DFT results

DFT (LDA) gives orthorhombic ordered MgSnSe<sub>1.5</sub>Te<sub>0.5</sub> (Amm2) a density of states within about 0.2 eV of the Fermi level of 0.048 states/eV per atom.
SevenNet-0 (machine-learned potential) gives NaCdAsO4 (I-4) (on the lattice of NaZnAsO4) an elastic constant C11 of 59.74 GPa, an elastic constant C12 of 41.05 GPa, an elastic constant C13 of 34.45 GPa, an elastic constant C33 of 19.65 GPa and an elastic constant C44 of 15.39 GPa.
DFT-HSE06 gives rhombohedral CoIn<sub>2</sub>TiO<sub>6</sub> (R3) (+0.75% (0001) biaxial strain) a largest spin moment on one atom of 2.708 μB.
PBEsol+DMFT predicts that orthorhombic VNi<sub>3</sub>Se<sub>4</sub> (Imm2) has a largest lasting moment of a d shell in the paramagnet of 1.150 μB, a largest instantaneous moment of a d shell of 2.132 μB and a mass enhancement of the quasiparticles of 1.792.
DFT-r2SCAN predicts that CoNi3Al2 (Pmmm) (spins up-up-down) has a largest spin moment on one atom of 1.867 μB.
DFT-PBEsol predicts that tetragonal Ti<sub>4</sub>VGa<sub>3</sub> (I4/mmm) has an elastic constant C44 of 98.99 GPa, a Poisson's ratio (Hill average) of 0.329, a longitudinal speed of sound in a polycrystal of 5.780 km/s, a transverse speed of sound in a polycrystal of 2.918 km/s and an elastic Debye temperature of 395.0 K.
PET-OMat-S (machine-learned potential) gives PtPd6Ag (P4/mmm) a lowest optical phonon at the zone centre (negative if imaginary) of 88.93 cm⁻¹.
PBEsol+DMFT gives monoclinic YCoNi<sub>3</sub>Sn<sub>6</sub> (Cm) (-3% (001) biaxial strain) a largest lasting moment of a d shell in the paramagnet of 0.142 μB, a largest instantaneous moment of a d shell of 1.328 μB and a mass enhancement of the quasiparticles of 1.185.